YNbO$_{4}$ (space group I-4m2), +2% strain applied along the [110] axis
functional: DFT-r2SCAN
remark: doubtful
electron effective mass: 0.50 m_e